First-principles data

Compound; Symmetry; Case; Theory; Remark; Result; experiment
HfSnO4; Pnc2; (010) surface, 4.9 Å film; r²SCAN; -; ionization energy 7.96 eV; -
CeNi2B2C (cerium nickel borocarbide); I4/mmm, no. 139; -; GGA-PBEsol; -; energy of formation -0.50 eV/atom; -
ordered Mg0.25Cd0.75S0.5Te0.5(11-20); R3m, no. 160; 8.7 Å thick film; GGA-PBEsol; -; electron affinity 4.07 eV; -
ordered Mg0.5Zn0.5O; C2/m, no. 12; -; GGA-PBE; -; "lattice constant a 10.07 Å; lattice constant b 3.038 Å; lattice constant c 5.249 Å; density 5.108 g/cm³; mean distance to the nearest neighbour 2.134 Å; β of the conventional cell 100.0 °"; -
ordered Mg0.5Cd0.25Zn0.25S; Pm, no. 6; -; PET-MAD-S 1.6 (machine-learned potential); -; volume 22.5 Å³/atom; -
S2SeSnTeZr; -; free-standing 2D crystal; GGA-PBE; doubtful; work function 5.56 eV; -
Si2TaTi; -; thin (100)-oriented layer, ~10 Å thick, indexed on the ordered crystal's axes; GGA-PBE; -; work function 4.08 eV; -
C2PdRb2(11-20); P-3m1, no. 164; 8.0 Å thick film; revPBE; doubtful: it includes the strain energy of another functional's geometry; surface energy 0.27 J/m2; -
cubic barium chloride(111); -; 12.8 Å thick film; r²SCAN; -; surface energy 0.22 J/m2; -
wurtzite cadmium oxide(11-20); -; 7.3 Å thick film; GGA-PBEsol; -; surface energy 0.84 J/m2; CdO (Fm-3m): mean surface energy = 0.5 J/m² (rough surface enthalpy from heat of dissolution of powder, heat of solution calorimetry)
ordered AlP0.4As0.6(010); Cm, no. 8; 4.0 Å thick film; GGA-PBEsol; -; ionization energy 5.80 eV; -
Al2AsB2P3; Amm2, no. 38; -; SCAN; -; computed band gap 0.82 eV; -